At the r²SCAN+rVV10 level, alpha-gallia [R-3c] shows a magnetization M of 0.00 Bohr magnetons per atom.
According to r²SCAN+rVV10, orthorhombic KY₂CuS₄ [Cmcm] has a magnetization M of 0.00 Bohr magnetons per atom.
According to r2SCAN meta-GGA, fergusonite yttrium orthoniobate [C2/c] has a magnetization M of 0.00 Bohr magnetons per atom.
At the r2SCAN meta-GGA level, tetragonal NdNi₂Si₂ [I4/mmm] (remark: 4f moments left out) shows a magnetization M of 0.00 Bohr magnetons per atom.
At the r²SCAN+rVV10 level, rhombohedral SnSiO₃ [R-3] shows a magnetization M of 0.00 Bohr magnetons per atom.
At the r²SCAN+rVV10 level, rock-salt TaC [Fm-3m] shows a magnetization M of 0.00 Bohr magnetons per atom.
At the r²SCAN+rVV10 level, D022 tantalum trialuminide shows a magnetization M of 0.00 Bohr magnetons per atom.
At the r²SCAN+rVV10 level, trigonal Ce₂N₂Te [P-3m1] shows a magnetization M of 0.00 Bohr magnetons per atom.
According to r2SCAN meta-GGA, trigonal LaCeSiI [P3m1] (remark: the magnetic order is undecided) has a magnetization M of 0.00 Bohr magnetons per atom.
At the DFT (PBE) level, orthorhombic SrPb [Cmcm] shows a magnetization M of 0.00 Bohr magnetons per atom.
At the r2SCAN meta-GGA level, La3Pd4 [R-3] shows a magnetization M of 0.00 Bohr magnetons per atom.
According to r²SCAN+rVV10, tetragonal La₂Sb₃Te [P-4m2] has a magnetization M of 0.00 Bohr magnetons per atom.
At the r2SCAN meta-GGA level, Cs3MgH5 [I4/mcm] shows a magnetization M of 0.00 Bohr magnetons per atom.
According to DFT (PBE), cubic ScIrAs [F-43m] has a magnetization M of 0.00 Bohr magnetons per atom.
At the r2SCAN meta-GGA level, orthorhombic Rh₆SiAsP [Imm2] shows a magnetization M of 0.00 Bohr magnetons per atom.
According to r2SCAN meta-GGA, tetragonal BaPt₂Ge₂ [I4/mmm] has a magnetization M of 0.00 Bohr magnetons per atom.
At the r2SCAN meta-GGA level, tetragonal Ni₃Cu₂Be₄Zn₂ [I4/mmm] (remark: the magnetic order is undecided) shows a magnetization M of 0.02 Bohr magnetons per atom.
According to r2SCAN meta-GGA, rhombohedral lead hafnium oxide [R3c] has a magnetization M of 0.00 Bohr magnetons per atom.
According to r2SCAN meta-GGA, YUSi [P4/nmm] has a magnetization M of 0.22 Bohr magnetons per atom.
According to r2SCAN meta-GGA, tetragonal La₂MgGa₂O₇ [P-42₁m] has a magnetization M of 0.00 Bohr magnetons per atom.
According to r2SCAN meta-GGA, Y6Ag4Hg3O14 [P63/m] has a magnetization M of 0.00 Bohr magnetons per atom.
At the r²SCAN+rVV10 level, TlGa4As3S2 [P-4m2] shows a magnetization M of 0.00 Bohr magnetons per atom.
According to rev-vdW-DF2, monoclinic AgPb₇I₁₆ [C2/m] (remark: the magnetic order is undecided) has a magnetization M of 0.04 Bohr magnetons per atom.
At the DFT (PBE) level, tetragonal La₂Bi [I4/mmm] shows a magnetization M of 0.00 Bohr magnetons per atom.
According to r2SCAN meta-GGA, trigonal Be₃ZrTe₅ [P3m1] has a magnetization M of 0.00 Bohr magnetons per atom.
According to r2SCAN meta-GGA, B2 MgAg [Pm-3m] has a magnetization M of 0.00 Bohr magnetons per atom.
According to r²SCAN+rVV10, trigonal PbCdTeO₆ [P-31c] has a magnetization M of 0.00 Bohr magnetons per atom.
According to r2SCAN meta-GGA, rhombohedral Nb₃C₂O₂ [R-3m] has a magnetization M of 0.00 Bohr magnetons per atom.
According to r²SCAN+rVV10, orthorhombic CsPt₂AuS₄ [Cmmm] has a magnetization M of 0.00 Bohr magnetons per atom.
At the r2SCAN meta-GGA level, UPt3 [R-3m] shows a magnetization M of 0.53 Bohr magnetons per atom.
According to r2SCAN meta-GGA, orthorhombic NiCuZn [Cmmm] has a magnetization M of 0.00 Bohr magnetons per atom.
At the DFT (PBEsol) level, Mg3Al [Fm-3m] shows a magnetization M of 0.00 Bohr magnetons per atom.